Calculated properties

## IrAl2 (Fm-3m), under uniaxial strain of +1% in the [111] direction
HSE06 results
calculated band gap: 0.0 eV

## Ga2AlAs3 (I-4m2), under biaxial strain of +2.4% in the (001) plane
PBEsol results
calculated band gap: 0.5 eV

## UBi (Pm-3m)
r²SCAN results
calculated band gap: 0.0 eV

## LiH3O2 (C2/m), under biaxial strain of +0.75% in the (001) plane
r2SCAN-L results
calculated band gap: 5.2 eV

## carbon diselenide (P4_2/mnm), under 4 GPa
rVV10 results
calculated band gap: 1.0 eV

## Mg2NiCu (Fm-3m)
r²SCAN results
calculated band gap: 0.0 eV

## PbMg2Se2Te (P3m1)
HSE06 results
calculated band gap: 1.1 eV

## Ti4CoNi3Si4 (Pm), under uniaxial strain of -4.5% in the [010] direction
mBEEF results
calculated band gap: 0.0 eV